[DD-PBE0] diffusion of the interstitial H along the Σ7 (321)[-111] symmetric tilt grain boundary in diamond-cubic Si, Q = +1 (remark: not checked against measurements; no finite-size charge correction): diffusion barrier along [-111] = 0.90 eV, diffusion barrier along [1-45] = 0.94 eV, migration barrier along the easiest direction, referenced to bulk = 0.44 eV
[RPBE on r2SCAN geometries] cubic Cu in Fm-3m, Cu vacancy hopping, self-diffusion (remark: not checked against measurements): 3D migration barrier = 0.67 eV
[optB86b-vdW on r2SCAN geometries] cubic Al3Sc in Pm-3m, vacancy-assisted Ni migration, substituting for Al, as a complex with a vacant Al site (remark: not checked against measurements; activation energies built on it missed their lab check): 3D migration barrier = 1.17 eV, highest transition-state energy among the impurity hops, referenced to the ground-state impurity–vacancy complex = 1.17 eV
[RPBE] extra Al atom adsorbed on the terminating Al/Ru layer of CsCl-type RuAl(211), ideal truncation of the bulk crystal (remark: the same calculation in r2SCAN missed its lab check on pure metals' adatoms; no saddle was resolved above the path's highest minimum; the saddle point is unconfirmed; this ideal face wouldn't be stable in equilibrium; uses lower magnetic states in which it wasn't relaxed): diffusion barrier E_m along [01-1] = 1.66 eV, hopping barrier across [01-1] = 1.46 eV
[GGA-PBEsol] vacant surface lattice site on (331)-oriented fcc Rh, ideal truncation of the bulk crystal (remark: the same calculation in r2SCAN missed its lab check on pure metals' adatoms): diffusion barrier E_m along [-110] = 1.26 eV, diffusion activation energy E_A ∥ [-110] (formation plus migration) = 1.87 eV, hopping barrier across [-110] = 2.21 eV, E_a (E_f + E_m) for diffusion across [-110] = 2.83 eV
[PBEsol on r2SCAN geometries] tetragonal IrO2 in P42/mnm, Al_i diffusion (remark: not checked against measurements): diffusion barrier along [001] = 0.40 eV, 3D migration barrier = 1.86 eV, solution energy at the highest saddle point, relative to bulk Al = -0.15 eV
[RPBE] hcp Co in P63/mmc, Co vacancy hopping, path: a nearest-neighbour hop in the basal plane: E_m = 0.84 eV
[PBEsol on r2SCAN geometries] TaC in Fm-3m, Ti migration by the vacancy mechanism, on Ta's site, paired with a vacancy of Ta (remark: not checked against measurements; activation energies built on it missed their lab check): 3D migration barrier = 5.63 eV, highest transition-state energy among the impurity hops, referenced to the ground-state impurity–vacancy complex = 4.74 eV